DFT results

Within PBEsol, a dilute W impurity in hexagonal Zr3GaC2 (P6_3/mmc) is found to have a Zr-site substitutional solution enthalpy of W of -0.02 eV, a solution energy of W on the Zr site at saturation of -0.02 eV and a relaxation volume of W on the Zr site of -9.0 Å³.